Task: estimate the r2SCAN on HSE06 geometries result for Ga on Al's site in alpha-Al2O3 (R-3c) (charge +1, spin 1/2, about C1 symmetry, nucleus: O with 3 Al at 1.85 to 2.03 Å, with the most spin) (remark: in a test radical the isotropic part was over 25% off the all-electron value).
Answer: isotropic ¹⁷O HFCC -71.0 MHz and anisotropic part b of the ¹⁷O hyperfine interaction (A∥ = a_iso + 2b) -80.4 MHz

Task: estimate the binary-encounter-Bethe (BEB) theory on Hartree-Fock orbitals with an ωB97M-V threshold result for gaseous Ta(NtBu)(NH2)2 (name: diamido(tert-butylimido)tantalum) (remark: not checked against measurements; Hartree-Fock's electronic state may differ from DFT's).
Answer: rate coefficient for ionization by electron impact (Maxwell–Boltzmann distribution, k_BT_e = 2 eV) 1.1e-15 m³/s, rate coefficient for ionization by electron impact (Maxwell–Boltzmann distribution, k_BT_e = 3 eV) 6.3e-15 m³/s, rate coefficient for ionization by electron impact (Maxwell–Boltzmann distribution, k_BT_e = 5 eV) 3.5e-14 m³/s and rate coefficient for ionization by electron impact (Maxwell–Boltzmann distribution, k_BT_e = 10 eV) 1.7e-13 m³/s

Q: What does HSE06 + Boltzmann transport with a constant mean free path give for SrCd2Ge2 (I4/mmm) (r2SCAN structure) (remark: the same calculation in r2SCAN missed its lab check; the mean Hall coefficient's sign depends on the scattering that is assumed)?
A: The ordinary Hall effect (OHE) coefficient in a weak a-axis magnetic field at 295 K (negative for electrons) is -1.54 ×10⁻¹⁰ m³/C, the low-field ordinary RH (295 K, H ∥ c) is -0.399 ×10⁻¹⁰ m³/C and the orientationally averaged weak-field ordinary Hall coefficient at 295 K is -1.16 ×10⁻¹⁰ m³/C.

Task: estimate the r2SCAN molecular dynamics result for one impact of a neutral 15 eV Ar atom on Si(100)-(2×1):F with one F per dimer Si atom (incident along the normal, aimed at a point 0.1 Å from the highest Si atom, on a line that passes 0.59 Å from F 1.5 Å above the top and 0.10 Å from Si at the top, slab at 0 K, depths below the host's highest atom, negative above it) (remark: one trajectory, not a mean).
Answer: nearest-neighbor distance dNN of the projectile at 59.1 fs 2.30 Å, nearest-neighbor distance dNN of the projectile at 99.9 fs 2.76 Å, nearest-neighbor distance dNN of the projectile at 142.4 fs 3.04 Å, nearest-neighbor distance dNN of the projectile at 184.4 fs 2.76 Å, nearest-neighbor distance dNN of the projectile at 253.4 fs 3.21 Å and nearest-neighbor distance dNN of the projectile at 286.4 fs 3.59 Å

Q: What does rev-vdW-DF2 give for CH3CCH adsorbed on the Al/Ni-terminated (110) surface of NiAl precovered with Al at 12.8 nm⁻² (cell cross-section 0.94 nm^2) (remark: this method missed its lab check on clean surfaces)?
A: The chemisorption or physisorption energy (negative if bound) is -1.83 eV and the ΔE_ads relative to the clean surface (positive = weaker adsorption) is 0.18 eV.

Task: estimate the HSE06 result for substitutional F at the O site in amorphous InGaZnO4 (on the oxygen site formerly bound to gallium at 1.86 Å, indium at 2.17 Å and zinc at 2.18 and 2.19 Å) (remark: a learned potential made the glass; not checked against measurements; one site in one model).
Answer: reaction energy ΔE for V_O (charge 0) + ½F2 → filled site (charge +1) with EF at the conduction band minimum (negative if favourable) -4.39 eV and reaction energy ΔE for V_O (charge +2) + ½F2 → filled site (charge +1) with EF at the conduction band minimum (negative if favourable) -4.45 eV

Q: What does TASK give for an O vacancy with added 2 H near the interface of amorphous SiO2 on amorphous InGaZnO4 (model 2) (1.2 Å into the amorphous InGaZnO4 from interface 1) (remark: one site in one model; shallow levels aren't counted; the passivant doesn't stay bonded at the defect; the defect moves or rebonds away from this site)?
A: The stable defect charge from VBM to CBM of amorphous InGaZnO4 is 4 e.

Q: What does LDA give for wz-Al0.67Sc0.33N with a cation-site Y concentration of 12.5% (zero stress, one Al26Sc16Y6N48 SQS supercell, coherent switching path through the planar layered-hexagonal structure) (remark: the same calculation in r2SCAN+rVV10 missed its lab check; real films switch at far lower fields)?
A: The intrinsic coercive field for forward switching, from the steepest slope of the energy path is 8.4 MV/cm and the intrinsic coercive field from the maximum slope of the switching path, backward is 7.7 MV/cm.

Q: What does PBE0-D4//rev-vdW-DF2 give for solid Mg(C2H12B2N)2(thf) (C2H12B2N has SMILES [BH3-][N+]([BH3-])(C)C) (molecular crystal, space group Cc, 2 formula units per primitive cell) (remark: the same calculation in rev-vdW-DF2 missed its lab check on differences between like compounds)?
A: The E_sub (no ZPE or thermal corrections) is 103.5 kJ mol⁻¹, the molar enthalpy of sublimation at T = 298 K, taken as the electronic sublimation energy minus 2RT is 98.6 kJ mol⁻¹ and the DFT-D4 dispersion term in the electronic sublimation energy is 98.3 kJ mol⁻¹.

Q: What does r2SCAN give for O bound to the Ir vacancy in Ir1 Si1 (Pnma, no. 62) (O adjacent to 2 Si and 1 Ir)?
A: The QTAIM atomic charge q(O) is -1.54 e and the volume of the O atom's Bader basin is 11.7 Å³.

Task: estimate the rev-vdW-DF2 result for the reaction SiClCH2CHCH2* → CH2CHCH2* + SiCl* on Ni-terminated δ-Ni2Si(100) (axes b < a < c) (remark: the surface itself rearranges).
Answer: C-Si bond length in the transition state (breaking bond) 2.45 Å, magnitude of the imaginary frequency at the transition state in the rigid-slab approximation 144 1/cm, net adsorbate charge at the transition state from Bader analysis 0.01 e and ZPE correction to Ea,fwd -0.04 eV

Q: What does r2SCAN+rVV10 give for Hf0.5Zr0.5O2 in the tetragonal P42/nmc phase with 9.38% cerium substitution on the cation sublattice (zero stress, one Zr15Hf14Ce3O64 special quasirandom structure (SQS))?
A: The effective coordination of Ce atoms is 7.7, the mean interatomic distance from Ce to its bonded neighbors is 2.301 Å, the effective coordination of Hf atoms is 6.5, the mean interatomic distance from Hf to its bonded neighbors is 2.138 Å, the effective coordination of Zr atoms is 6.8 and the mean interatomic distance from Zr to its bonded neighbors is 2.163 Å.

Q: What does PBEsol + transition-state theory with r2SCAN vibrations give for the Si adatom on Ni/Si-terminated fluorite NiSi2(331) (bulk-terminated, minimum-surface-energy termination) (remark: the same calculation in r2SCAN missed its lab check on pure metals' adatoms; which defect holds an off-stoichiometry is unsure; this ideal face wouldn't be stable in equilibrium)?
A: The log10 of the mass-transfer surface diffusivity δs·Ds in cm^3/s across [-110] at 100 °C, stoichiometric composition is -22.1, the log10 of the mass-transfer surface diffusivity δs·Ds in cm^3/s across [-110] at 300 °C, stoichiometric composition is -17.7 and the log10 of the mass-transfer surface diffusivity δs·Ds in cm^3/s across [-110] at 400 °C, stoichiometric composition is -16.5.

Q: What does r2SCAN give for the (21-33) TB in WC-type MoP?
A: The largest interstitial void radius, measured to the nearest nucleus is 2.21 Å.

Q: What does r2SCAN+rVV10 give for a surface Ir atom (bonded to 9 Ir, and to I of the adsorbate; level with the adsorbate-free surface's top heavy atom; one of 3 alike) beside intact adsorbed HfI4 on pristine Ir(111) (surface coverage 0.98 nm⁻²) (remark: partly dissociated, with a bond stretched by over 18%; at best metastable, as a reacted form is lower)?
A: The smallest bond length d(Ir–Ir) is 2.65 Å, the longest Ir-Ir bond distance is 2.79 Å and the r(Ir_surf–I_ads) is 2.81 Å.

Task: estimate the ωB97M-V//PBE0-D3(BJ) result for the gas-phase reaction Al(C2H5)2(CH3O) → AlH(C2H5)(CH3O) + C2H4 (remark: this method missed its lab check on main-group barriers).
Answer: ΔH‡(298 K), single step 150.3 kJ mol⁻¹